Substitutional germanium on the gallium site in gallium monophosphide was studied in DD-RSH-CAM (remark: a lower state may be missing; a charge may not be stable; this method missed its lab check on levels), where its zero phonon line (hole capture at charge 0) equals 2.06 eV, its relaxation energy (hole capture at charge 0) equals 0.27 eV, its mean phonon energy (hole capture at charge 0) equals 38 meV, its lower bound on the Huang Rhys factor (hole capture at charge 0) equals 7.3, its classical barrier to nonradiative capture (hole capture at charge 0) equals 2.90 eV and its emission peak if radiative (hole capture at charge 0) equals 1.78 eV. Interstitial Zn in alpha-quartz SiO2 in P3221 was studied in r2SCAN with HSE06 band edges (remark: a lower state may be missing; an unsure finite-size correction; a charge may not be stable), where its zero phonon line (hole capture at charge +1) equals 4.58 eV, its relaxation energy (hole capture at charge +1) equals 2.03 eV, its mean phonon energy (hole capture at charge +1) equals 58 meV, its classical barrier to nonradiative capture (hole capture at charge +1) equals 0.80 eV and its emission width at 300 K (hole capture at charge +1) equals 0.90 eV. Within r2SCAN with HSE06 band edges, the hydrogen interstitial in germanium (remark: an unsure finite-size correction; this method missed its lab check on levels) is found to have a zero phonon line (electron capture at charge 0) of 0.52 eV and a relaxation energy (electron capture at charge 0) of 0.99 eV. Substitutional platinum on the silicon site in sinoite (disilicon dinitride oxide) was studied in r2SCAN with HSE06 band edges, where its zero phonon line (electron capture at charge 0) equals 4.03 eV, its relaxation energy (electron capture at charge 0) equals 0.74 eV, its mean phonon energy (electron capture at charge 0) equals 97 meV, its lower bound on the Huang Rhys factor (electron capture at charge 0) equals 7.6, its classical barrier to nonradiative capture (electron capture at charge 0) equals 3.65 eV and its emission width at 300 K (electron capture at charge 0) equals 0.65 eV.